## PtNi5 (space group P-6m2), in the unit cell of CoNi5
LDA results
net magnetic moment μ: 0.54 μB per atom

## Fe3Co4Ge (space group P4/mmm), at 8 GPa
LDA results
net magnetic moment μ: 1.71 μB per atom